| crystal | symmetry | system | functional | remark | result | lab value |
|---|---|---|---|---|---|---|
| ε-InSe | - | +0.5% axial strain in the [112̄0] direction | MACE-MPA-0+D3(BJ) (machine-learned potential) | - | atomic volume 30.3 Å³/atom | - |
| La4Se3SAt4 | Cm | - | r2SCAN+D4 | - | atomic volume 38.8 Å³/atom | - |
| GdFe₂Si₂ | I4/mmm, no. 139 | keeping the LaFe₂Si₂ lattice | LDA (VWN) | - | density of states N(E) averaged over approximately EF ± 0.2 eV 0.943 states/eV per atom; spin polarisation in the vicinity of the Fermi level 1.08 %; largest on-site spin moment 6.941 μ_B | - |
| Nb₂Ni | C2/m, no. 12 | - | HSE | - | density of states N(E) averaged over approximately EF ± 0.4 eV 0.626 states/eV per atom | - |
| CaScSb | P4/nmm | - | HSE | - | density of states N(E) averaged over approximately EF ± 0.2 eV 0.363 states/eV per atom | - |
| SrGaB₂O₆ | R3̄, no. 148 | +1% biaxial strain parallel to (0001) | r2SCAN+D4 | - | atomic volume 11.3 Å³/atom | - |
| LaNiCuSi | P6₃mc, no. 186 | keeping the SrNiCuSi lattice | GGA-PBEsol | - | density of states N(E) averaged over approximately EF ± 0.2 eV 0.710 states/eV per atom | - |
| CsRb2ReO4 | I-4 | +2.4% biaxial strain in the (001) plane | GGA-PBEsol | - | energy difference ΔE with respect to the unstrained lattice 3.834 meV atom⁻¹; ⟨σ∥⟩ (tension positive) 1.183 GPa | - |
| In2CS | P-4m2 | - | PET-OMAD-S+D3(BJ) (machine-learned potential) | - | atomic volume 20.0 Å³/atom | - |
| Cu2Ga2S3Se | Cm | - | r2SCAN+rVV10 | - | computed band gap 0.50 eV | CuGaS1.5Se0.5 (alloy, I-42d): optical gap 2.14 eV (temperature not clearly stated, probably 77 K, absorption) |
| AlHfZn₄ | P6/mmm, no. 191 | - | GGA-PBEsol | - | ρλ along the c-axis 10.62 10⁻¹⁶ Ω m² | - |
| Hf₂VS₂Se₄ | P3m1, no. 156 | keeping the Hf₂ZrS₂Se₄ lattice | r2SCAN+D3(BJ) | - | mean NN distance 2.581 Å; average nearest-neighbor distance at the 6-coordinate V site 2.519 Å | - |
| Sc₂RhPd | P4/mmm, no. 123 | - | GGA-PBEsol | - | min. optical phonon freq. at Γ (imag. as negative) 102.0 cm⁻¹ | - |
| KAgCdSeS | P1̄, no. 2 | - | GGA-PBEsol | doubtful: the cell and its end members may not have kept one structure | mixing energy relative to KAgCdSe₂ and KAgCdS₂ in the P2/c structure -0.112 meV atom⁻¹ | - |
| Pb₃Sn₂S₃Se₂ | R3m, no. 160 | - | r²SCAN | - | a 4.237 Å; mass density 6.872 g/cm^3 | - |
| V₈Rh | I4/mmm, no. 139 | +2.4% strain along [001], no Poisson relaxation | r²SCAN | - | min. optical phonon freq. at Γ (imag. as negative) 138.9 cm⁻¹ | - |